DFT results

At the r2SCAN level, orthorhombic MgAg3ZnAl intermetallic in Cmcm, No. 63 shows a ρλ figure of merit along the worst transport axis of 10.9 ×10⁻¹⁶ Ω m².

According to r2SCAN, WO3 in P63/mcm has an inverse volume compressibility of 140 GPa. As measured, WO3 (P21/c) has a bulk modulus of 27 GPa.